Computed values

bismuth tellurium bromide in P21/m, monoclinic / r2SCAN+D4 / volume per atom 36.0 Å3/atom